DFT results

Q: What does r2SCAN give for SrRaN4 (C2, no. 5)?
A: The ⟨V_Bader⟩(Ra) is 28.5 Å3, the ⟨V_Bader⟩(Sr) is 17.9 Å3 and the ⟨V_Bader⟩(N) is 15.2 Å3.

Task: estimate the r²SCAN+rVV10 result for Sc2I2Cl (C2/m, no. 12).
Answer: ⟨V_Bader⟩(Sc) 16.7 Å3, ⟨V_Bader⟩(I) 46.7 Å3 and ⟨V_Bader⟩(Cl) 29.5 Å3

Q: What does r²SCAN+rVV10 give for Fr2TlSbBr6 (Fm-3m)?
A: The ⟨V_Bader⟩(Fr) is 48.9 Å3, the ⟨V_Bader⟩(Tl) is 28.1 Å3, the ⟨V_Bader⟩(Sb) is 19.9 Å3 and the ⟨V_Bader⟩(Br) is 41.9 Å3.

Q: What does r2SCAN give for Ba2H3F (Pmc21, no. 26)?
A: The ⟨V_Bader⟩(Ba) is 26.1 Å3, the ⟨V_Bader⟩(H) is 12.9 Å3 and the ⟨V_Bader⟩(F) is 16.4 Å3.

Q: What does r2SCAN give for Ti8C4N3 (C2/m, no. 12)?
A: The ⟨V_Bader⟩(Ti) is 8.9 Å3, the ⟨V_Bader⟩(C) is 12.5 Å3 and the ⟨V_Bader⟩(N) is 11.7 Å3.

Task: estimate the r2SCAN result for Rh2NiHf (P4/mmm, no. 123).
Answer: ⟨V_Bader⟩(Hf) 11.8 Å3, ⟨V_Bader⟩(Ni) 12.3 Å3 and ⟨V_Bader⟩(Rh) 16.7 Å3

Task: estimate the r2SCAN result for Mn2YBaS5 (P4/mmm, no. 123).
Answer: ⟨V_Bader⟩(Ba) 27.4 Å3, ⟨V_Bader⟩(Y) 14.6 Å3, ⟨V_Bader⟩(Mn) 11.5 Å3 and ⟨V_Bader⟩(S) 26.8 Å3

Q: What does r2SCAN give for Zn4Au3Pt2 (C2/m, no. 12)?
A: The ⟨V_Bader⟩(Pt) is 19.0 Å3, the ⟨V_Bader⟩(Au) is 18.5 Å3 and the ⟨V_Bader⟩(Zn) is 10.8 Å3.

Task: estimate the r2SCAN result for In2Sc6N (Fm-3m, no. 225).
Answer: ⟨V_Bader⟩(Sc) 13.8 Å3, ⟨V_Bader⟩(In) 40.0 Å3 and ⟨V_Bader⟩(N) 14.8 Å3

Q: What does r2SCAN give for RhCoSb2 (Pmma, no. 51)?
A: The ⟨V_Bader⟩(Co) is 13.0 Å3, the ⟨V_Bader⟩(Rh) is 17.5 Å3 and the ⟨V_Bader⟩(Sb) is 20.9 Å3.

Task: estimate the r²SCAN+rVV10 result for C18H16Cl2 (P-1, no. 2).
Answer: ⟨V_Bader⟩(C) 10.6 Å3, ⟨V_Bader⟩(H) 6.2 Å3 and ⟨V_Bader⟩(Cl) 29.3 Å3

Task: estimate the r²SCAN+U+rVV10 result for RbVBr5 (Imm2).
Answer: ⟨V_Bader⟩(Rb) 29.8 Å3, ⟨V_Bader⟩(V) 10.1 Å3 and ⟨V_Bader⟩(Br) 40.8 Å3